First-principles data

hexagonal Y2PdSb2 [P6_3mc] by r2SCAN+rVV10 -> cell volume per atom 25.2 Å3/atom
triclinic Cs3TlPoS [P-1] by optB86b-vdW -> cell volume per atom 42.9 Å3/atom
CeAlSi2 [P-3m1] by r2SCAN meta-GGA -> D_calc 4.44 g/cc, decomposition energy ΔE_d (compound minus competing phases) -5 meV per atom, E_coh 4.76 eV atom⁻¹, density of states at the Fermi energy 0.40 per eV per atom
Rb2TeSe4 [C2/m] by an optimally tuned hybrid (PBE-based, with a spin-orbit correction) -> calculated energy difference ΔE_g between the smallest direct and fundamental band gaps using the optimally tuned (OT) hybrid 0.13 eV
La3ZrSb2As3 [P63/mcm] by r2SCAN meta-GGA -> cell volume per atom 26.6 Å3/atom
LaMnSbO6 [P312] by r2SCAN+U -> net magnetization 0.00 μB per atom
monoclinic LaAlTiO5 [C2/m] by r2SCAN meta-GGA -> ΔH_f -3.44 eV atom⁻¹
monoclinic K4ZnFe2GeS8 [P2] by r2SCAN meta-GGA -> ΔH_f -1.03 eV atom⁻¹